Q: What does r2SCAN+rVV10 give for TlPbPrBr6 (P-31c) (remark: 4f levels left out)?
A: The calculated band-gap energy is 3.71 eV.

Task: estimate the HSE result for SbPoBr (P3m1).
Answer: calculated band-gap energy 0.65 eV

Q: What does HSE give for monoclinic NaHg2GaF8 (P2/m)?
A: The calculated band-gap energy is 3.87 eV.

Task: estimate the r2SCAN+rVV10 result for orthorhombic Rb2CdI2Cl2 (Ama2).
Answer: calculated band-gap energy 3.89 eV

Q: What does r2SCAN+U give for triclinic CuHBS3O12 (P-1)?
A: The calculated band-gap energy is 2.51 eV.

Task: estimate the HSE result for trigonal Cd2GeCl6 (P-31m).
Answer: calculated band-gap energy 4.00 eV

Task: estimate the HSE result for Ba3Sc2Ge4O14 (C2).
Answer: calculated band-gap energy 4.69 eV

Q: What does HSE give for CsCuS4 (P-1)?
A: The calculated band-gap energy is 2.23 eV.